At the HSE06 at r2SCAN's lattice level, Be on Ga's site next to Sc on Ga's site in wurtzite GaN [P63mc] (charge 0, Cs symmetry) shows a mean distance from Be to 3 N neighbours (for the defect's Be) of 1.695 Å.